Calculated properties

Task: estimate the r2SCAN meta-GGA result for Ni5YB2 (space group Immm).
Answer: energy width ΔE of the hyperbolic window 0.00 eV and ⟨ε_2^inter⟩ (800–2500 nm) 43